First-principles data

Compound	Symmetry	Method	Result
CsKMoBr₆	P312	r²SCAN with spin–orbit coupling	Mo orbital magnetic moment (spin quantization axis along c) 0.000 Bohr magnetons
Zr₄MnCu	P4/mcc	r²SCAN with spin–orbit coupling	Mn orbital magnetic moment (spin quantization axis along c) -0.001 Bohr magnetons; orbital contribution to the Mn magnetic moment with spins oriented along the a axis -0.004 Bohr magnetons
CoNi₂Al₃	P4/mmm	r²SCAN with spin–orbit coupling	Co orbital magnetic moment (spin quantization axis along c) 0.022 Bohr magnetons; orbital contribution to the Co magnetic moment with spins oriented along the a axis 0.030 Bohr magnetons
VCr₂Ir₅	Immm	r²SCAN with spin–orbit coupling	μ_orb of V (spins ∥ b) -0.013 Bohr magnetons
CaCoRu2B2	Cmmm	r²SCAN with spin–orbit coupling	Co orbital magnetic moment (spin quantization axis along c) 0.061 Bohr magnetons; B orbital magnetic moment (spin quantization axis along c) 0.000 Bohr magnetons; orbital contribution to the Co magnetic moment with spins oriented along the a axis 0.063 Bohr magnetons; orbital contribution to the B magnetic moment with spins oriented along the a axis -0.003 Bohr magnetons
Fe₂Ni₅Cu	I4/mmm	r²SCAN with spin–orbit coupling	Fe orbital magnetic moment (spin quantization axis along c) 0.052 Bohr magnetons; orbital contribution to the Fe magnetic moment with spins oriented along the a axis 0.054 Bohr magnetons
BaCaMnS₃	Cmcm	r²SCAN with spin–orbit coupling	Mn orbital moment for magnetization along [140] 0.007 Bohr magnetons; μ_orb of Mn (spins ∥ [1 −0.02 0]) 0.007 Bohr magnetons
Ca3MnN3	P63/m	r²SCAN with spin–orbit coupling	orbital contribution to the Mn magnetic moment with spins oriented along the a axis -0.001 Bohr magnetons
Nb3CrMn2	P4/mmm	r²SCAN with spin–orbit coupling	Mn orbital magnetic moment (spin quantization axis along c) 0.007 Bohr magnetons
ScCo₂IrB	P4/mmm	r²SCAN with spin–orbit coupling	Co orbital magnetic moment (spin quantization axis along c) 0.016 Bohr magnetons; B orbital magnetic moment (spin quantization axis along c) -0.006 Bohr magnetons; orbital contribution to the Co magnetic moment with spins oriented along the a axis 0.034 Bohr magnetons
Fe₅Rh₄Ir	P4/mmm	r²SCAN with spin–orbit coupling	Ir orbital magnetic moment (spin quantization axis along c) 0.144 Bohr magnetons; Ir orbital moment for magnetization along [110] 0.145 Bohr magnetons
WFe₂Ni	I4̄m2	r²SCAN with spin–orbit coupling	W orbital magnetic moment (spin quantization axis along c) 0.035 Bohr magnetons; orbital contribution to the W magnetic moment with spins oriented along the a axis 0.016 Bohr magnetons